crystal	system	theory	remark	mid-film polar off-centering as a proportion of bulk, measured along the bulk off-centering direction [%]	magnitude of the in-plane cation–anion polar displacement at the film center [angstrom]	surface-normal component of the polar displacement at mid-thickness (cations vs. anions, toward the positive face) [angstrom]
a free-standing (111) film of 5 cation layers cut from polar orthorhombic (Pca21) ZrO2	polar axis c, with 1 × (3 O replaced by 2 N) on each face per 46 Å² cell	r2SCAN+rVV10	not checked against measurements	59	0.176	0.055
free-standing (011) slab of polar orthorhombic (Pca21) HfO2 with 8 cation layers	polar axis: c, substitution: 3 O → 2 N, substitutions per face per cell: 1, cell area: 37 Å²	r2SCAN+rVV10	not checked against measurements	49	0.188	0.019